Computed values

amorphous SiO2 with 4.1 OH per nm², reaction O-H* + Ru(dmbd)(CO)3 → O-Ru(CO)3(dmbd·H)* (Ru(dmbd)(CO)3 = tricarbonyl(2,3-dimethylbutadiene)ruthenium) at a full inhibitor layer of acetic acid (bound by AcOH + OH* → C2H3O2* + H2O; 3.4 per nm²), less one molecule per cell,, 1.45 nm² cell, gas at 10 Pa / transition-state theory on rev-vdW-DF2//r2SCAN+rVV10 (remark: not checked against measurements; one patch of a glass that a learned potential made; the product can fall back, so it assumes a further step that takes 1 s; the slab has a lower form; with estimated vibrations) / log₁₀ of the net reaction rate per surface site (s⁻¹) at 150 °C, side reactions ignored: -11.8 / log₁₀ of the net reaction rate per surface site (s⁻¹) at 250 °C, side reactions ignored: -12.4 / log₁₀ of the net reaction rate per surface site (s⁻¹) at 350 °C, side reactions ignored: -12.8